First-principles data

We ran r²SCAN+rVV10 on the band of the O-H stretch of OH bonded to Zr (one mode per cell) at the reacting site after the step Zr-O-H* + HfCl4 → Zr-O-HfCl3* + HCl (earlier: ZrCl4 binds at O-H and loses Cl as HCl, then H2O replaces the grafted group's Cl with OH, releasing HCl (three times)) on α-cristobalite SiO2(101) slab bearing 4.9 single silanols (≡Si-OH) per square nanometer of surface (supercell cross-section 1.6 nm²) (remark: not checked against measurements; the product may have lower forms) and found that its IR intensity per cell with the field normal to the surface is 33 km/mol.